Simulation summary

1. Zr3Ni4Si2 in P-62m: r²SCAN+rVV10 density of states within about 0.2 eV of the Fermi level 0.853 states/eV per atom
2. Cu6Zn in R-3, (10-11) slab, film thickness 8.5 Å: HSE density of states within about 0.2 eV of the Fermi level 0.269 states/eV per atom
3. Ba2Pt2Al in R-3m, (11-20) slab, film thickness 4.4 Å: HISS (remark: doubtful) density of states within about 0.2 eV of the Fermi level 0.666 states/eV per atom
4. LaIrSn3 in I4mm, (100) surface, 9.5 Å film: HSE (remark: doubtful) density of states within about 0.2 eV of the Fermi level 0.388 states/eV per atom
5. In6Al7 in R-3m, (10-11) slab, film thickness 4.8 Å: HISS density of states within about 0.2 eV of the Fermi level 0.459 states/eV per atom
6. TaRuCoGa in F-43m: AM05 density of states within about 0.2 eV of the Fermi level 0.732 states/eV per atom, mean Fermi velocity 2.469 10⁵ m/s, spin polarisation near the Fermi level 19.93 %, largest spin moment on one atom 0.499 μB
7. CoPt5 in Cmmm: N12 density of states within about 0.2 eV of the Fermi level 1.370 states/eV per atom, spin polarisation near the Fermi level -32.73 %, largest spin moment on one atom 1.935 μB
8. Co2AlGe2, slab cut parallel to the (0001) plane, about 9 Å thick, orientation given in the ordered crystal's axes, with silicon in place of the outermost germanium: SCAN+rVV10 density of states within about 0.2 eV of the Fermi level 0.297 states/eV per atom
9. ZrCoSi in Pnma, (010) slab, film thickness 5.7 Å: SG4 density of states within about 0.2 eV of the Fermi level 0.789 states/eV per atom
10. HfZr3N2 in Amm2, (010) surface, 15.2 Å film: rev-vdW-DF2 density of states within about 0.2 eV of the Fermi level 0.669 states/eV per atom
11. NbRuNiAl in I-4m2, (100) slab, film thickness 4.0 Å: HSE density of states within about 0.2 eV of the Fermi level 0.488 states/eV per atom
12. TaNbAgS4 in P3m1, isolated sheet, 1-layer: MS-PBEl density of states within about 0.2 eV of the Fermi level 0.368 states/eV per atom
13. PdCu in R-3m, (10-10) surface, 9.3 Å film: HSE density of states within about 0.2 eV of the Fermi level 0.330 states/eV per atom
14. Ca3Sc2HfAs6 in C2/m, (010) slab, film thickness 17.7 Å: r²SCAN density of states within about 0.2 eV of the Fermi level 0.221 states/eV per atom
15. AuNiBi2 in P-3m1: GGA-PBEsol density of states within about 0.2 eV of the Fermi level 0.474 states/eV per atom, mean Fermi velocity 6.165 10⁵ m/s
16. Au6GeBi2 in P-3m1, (0001) slab, film thickness 5.8 Å: HSE (remark: doubtful) density of states within about 0.2 eV of the Fermi level 0.298 states/eV per atom
17. Au3CuIn2Sn6 in P-3m1, (10-10) slab, film thickness 11.4 Å: rev-vdW-DF2 density of states within about 0.2 eV of the Fermi level 0.405 states/eV per atom
18. CaIn2Ir4Sn4 in I-42m, (001) slab, film thickness 14.5 Å: MGGAC density of states within about 0.2 eV of the Fermi level 0.439 states/eV per atom
19. InNiBi in F-43m, (110) surface, 9.0 Å film: LDA density of states within about 0.2 eV of the Fermi level 0.384 states/eV per atom
20. LaScNi2Sn2 in P-3m1, (10-10) surface, 15.3 Å film: GGA-PBEsol density of states within about 0.2 eV of the Fermi level 0.740 states/eV per atom
21. hcp Ag in P63/mmc, (10-11) surface, 4.4 Å film: BLYP density of states within about 0.2 eV of the Fermi level 0.309 states/eV per atom
22. Ti2Co3Al2 in R3m: HSE density of states within about 0.2 eV of the Fermi level 0.434 states/eV per atom, spin polarisation near the Fermi level 30.50 %, largest spin moment on one atom 2.071 μB
23. RhPdO2 in R-3m, (10-10) surface, 3.5 Å film: MS-PBEl density of states within about 0.2 eV of the Fermi level 0.892 states/eV per atom
24. La6InSn2 in P-62m, (10-10) surface, 7.5 Å film: LDA density of states within about 0.2 eV of the Fermi level 1.536 states/eV per atom